Calculated properties

Formula; Space group; Theory; Remark; Result
Hf2Nb3V3S12; P1; HSE03; doubtful; harmonic mean of the directional hole effective masses 3.742 m0
Cs3RbN6Br2; P4; r2SCAN; doubtful; me* 0.74 m0